Crystal & Case & Functional & Remark & Mg 2p3/2 BE shift from the substrate signal [eV] \\
\hline
clean MgO(100) surface & surface Mg atom (bonded to 5 O; 2.2 Å below the adsorbate-free surface's top heavy atom) beside intact adsorbed SiCl4, coverage 0.71 per nm² & HSE06 ΔSCF on r2SCAN+rVV10 geometries & its lab check passed, but had no case like this; a bond of the surface opens & 0.50 \\